Task: estimate the r²SCAN+rVV10 with HSE06 band edges result for an I4/mcm Zr<sub>2</sub>Ni (101) contact to P3<sub>1</sub>21 Te (10-10) (remark: this method failed a lab check: a barrier's change between two metals on one substrate).
Answer: n-type SBH 0.23 eV and p-type SBH 0.18 eV

Task: estimate the r²SCAN result for an YSi/AlN (10-10) Schottky contact.
Answer: γ<sub>int</sub> 1.36 J/m^2

Task: estimate the r²SCAN+rVV10 result for Cmcm ScSi (010) deposited on R-3c Ga<sub>2</sub>O<sub>3</sub> (10-11).
Answer: shortest film–substrate distance 1.98 Å and interface dipole potential -2.30 eV

Q: What does r²SCAN+rVV10 with dielectric-dependent hybrid r²SCAN band edges give for P-4m2 HgCdTe<sub>2</sub> (112) [zincblende (110)] covered by P-4m2 CdZnTe<sub>2</sub> (100) [zincblende (110)], coincidence cell 4 (remark: not checked against measurements)?
A: The valence band offset (CdZnTe<sub>2</sub> relative to HgCdTe<sub>2</sub>) is -0.22 eV and the conduction band offset (CdZnTe<sub>2</sub> relative to HgCdTe<sub>2</sub>) is 1.09 eV.

Task: estimate the r²SCAN+rVV10 result for Os(0001) on SiO2(0001) (quartz structure) (remark: this method failed a lab check: a work of adhesion's change between two substrates).
Answer: work of separation 0.34 J/m^2, metal–substrate work of adhesion W<sub>a</sub> (not exceeding 2σ_metal) 0.34 J/m^2 and equilibrium wetting angle θ<sub>eq</sub> 155 °

Q: What does r²SCAN+rVV10 give for Fm-3m GeTe(111) on P63mc CdSe(10-10)?
A: The work of separation is 0.52 J/m^2, the shortest film–substrate distance is 2.51 Å and the interface dipole potential is -0.21 eV.

Task: estimate the r²SCAN result for crystalline Mo<sub>3</sub>WC<sub>4</sub> deposited on a-ZrO<sub>2</sub> (remark: a learned potential made the glass; this method failed its lab check).
Answer: effective work function (EWF) 4.312 eV

Q: What does r²SCAN+rVV10 with HSE06 band edges give for P2<sub>1</sub>2<sub>1</sub>2<sub>1</sub> Ag<sub>2</sub>GeO<sub>3</sub> (011) covered by Fm-3m RbI (110)?
A: The valence band offset (RbI relative to Ag<sub>2</sub>GeO<sub>3</sub>) is -0.68 eV and the conduction band offset (RbI relative to Ag<sub>2</sub>GeO<sub>3</sub>) is 2.69 eV.